DFT results

Task: estimate the HSE06+D3(BJ) result for an O dangling bond (backed by one Al) near the interface of amorphous Al2O3 on monolayer WSe2 (1.2 Å into the amorphous Al2O3 from interface 2, Fermi level at the VBM of monolayer WSe2, against H2 molecules) (remark: one site in one model; not checked against measurements).
Answer: formation energy of the charge state 0 defect from the hydrogen-passivated site 2.96 eV

Task: estimate the r2SCAN meta-GGA result for a threefold-coordinated Si atom with one dangling bond and three N neighbours, near the interface between Si3N4 and the polar faces of Al0.25Ga0.75N (5.1 Å into the amorphous Si3N4 from interface 2, the N face, (000-1), of Al0.25Ga0.75N against Si3N4, Fermi level at the VBM of Al0.25Ga0.75N, against H2 molecules) (remark: one site in one model; not checked against measurements).
Answer: formation energy of the charge state +1 defect from the hydrogen-passivated site 0.47 eV, formation energy of the charge state 0 defect from the hydrogen-passivated site 1.69 eV and formation energy of the charge state -1 defect from the hydrogen-passivated site 4.34 eV

Task: estimate the HSE06 hybrid DFT result for a Si₂Ge≡Si• centre near the HfO2/SiO2/Si0.75Ge0.25(001) interface, Si0.75Ge0.25 pseudomorphically strained to Si (0.5 Å into the Si0.75Ge0.25 from interface 1, the upper (001) face of Si0.75Ge0.25 against SiO2, Fermi level at the VBM of Si0.75Ge0.25, against H2 molecules) (remark: one site in one model; not checked against measurements).
Answer: formation energy of the charge state +1 defect from the hydrogen-passivated site 1.28 eV, formation energy of the charge state 0 defect from the hydrogen-passivated site 1.20 eV and formation energy of the charge state -1 defect from the hydrogen-passivated site 1.77 eV

Q: What does HISS give for Si-O• near SiO2/Si(001) (model 3) (5.4 Å into the amorphous SiO2 from interface 1, EF at the VBM of Si, vs. H2 molecules) (remark: one site in one model; not checked against measurements)?
A: The formation energy of the charge state 0 defect from the hydrogen-passivated site is 3.19 eV and the formation energy of the charge state -1 defect from the hydrogen-passivated site is 3.37 eV.

Task: estimate the HISS result for the •GeO_3 dangling-bond defect in the near-interface region of a nitrided GeO2/Ge(001) stack (5.1 Å into the amorphous GeO2 from interface 1, EF at the VBM of Ge, vs. H2 molecules) (remark: one site in one model; the defect moves or rebonds away from this site; not checked against measurements).
Answer: formation energy of the charge state +1 defect from the hydrogen-passivated site 1.03 eV

Q: What does HSE06+D3(BJ) give for an O dangling bond (backed by one Si) near the interface of amorphous SiO2 on monolayer MoS2 (1.5 Å into the amorphous SiO2 from interface 1, Fermi level at the VBM of monolayer MoS2, against H2 molecules) (remark: one site in one model; not checked against measurements)?
A: The formation energy of the charge state -1 defect from the hydrogen-passivated site is 3.21 eV.

Task: estimate the r2SCAN meta-GGA result for a Si dangling bond (backed by two N and one O) near the interface of Si2N2O on Si(001) (3.5 Å into the amorphous Si2N2O from interface 1, Fermi level at the VBM of Si, against H2 molecules) (remark: one site in one model; not checked against measurements).
Answer: formation energy of the charge state +1 defect from the hydrogen-passivated site 2.57 eV, formation energy of the charge state 0 defect from the hydrogen-passivated site 1.75 eV and formation energy of the charge state -1 defect from the hydrogen-passivated site 2.87 eV

Q: What does r2SCAN meta-GGA give for a Si dangling bond back-bonded to two Si atoms and one O atom near the interface of a Si(001)/SiO2/Al-doped HfO2 stack (0.6 Å into the Si from interface 1, the upper (001) face of Si against SiO2, Fermi level at the VBM of Si, against H2 molecules) (remark: one site in one model; not checked against measurements)?
A: The formation energy of the charge state +1 defect from the hydrogen-passivated site is 1.23 eV, the formation energy of the charge state 0 defect from the hydrogen-passivated site is 1.31 eV and the formation energy of the charge state -1 defect from the hydrogen-passivated site is 2.27 eV.

Q: What does r2SCAN meta-GGA give for a silicon dangling bond back-bonded to three oxygen atoms near the interface of SiO2 with Si0.75Ge0.25(001) coherently strained to Si (3.6 Å into the amorphous SiO2 from interface 2, Fermi level at the VBM of Si0.75Ge0.25, against H2 molecules) (remark: one site in one model; a lower electronic state wasn't relaxed; not checked against measurements)?
A: The formation energy of the charge state -1 defect from the hydrogen-passivated site is 3.11 eV.

Q: What does HSE06 hybrid DFT give for a •N≡Ga3 center near the interface of HfO2 on GaN(0001) (GaN side, 1.3 Å from interface 2 (N-polar (000-1) GaN/HfO2), EF = 0 at the VBM of GaN, molecular H2 reservoir) (remark: one site in one model; not checked against measurements)?
A: The formation energy of the charge state 0 defect from the hydrogen-passivated site is 2.40 eV and the formation energy of the charge state -1 defect from the hydrogen-passivated site is 3.88 eV.

Task: estimate the HSE06 hybrid DFT result for a Si dangling bond (backed by two N and one O) near the interface of SiO2 on Si3N4 (0.7 Å into the amorphous Si3N4 from interface 2, Fermi level at the VBM of amorphous Si3N4, against H2 molecules) (remark: one site in one model; its depth differs with its charge; not checked against measurements).
Answer: formation energy of the charge state +1 defect from the hydrogen-passivated site -0.28 eV

Q: What does HSE06+D3(BJ) give for an O dangling bond (backed by three Hf) near the interface of amorphous HfO2 on monolayer MoS2 (1.5 Å into the amorphous HfO2 from interface 2, Fermi level at the VBM of monolayer MoS2, against H2 molecules) (remark: one site in one model; the defect moves or rebonds away from this site; not checked against measurements)?
A: The formation energy of the charge state +1 defect from the hydrogen-passivated site is 1.91 eV.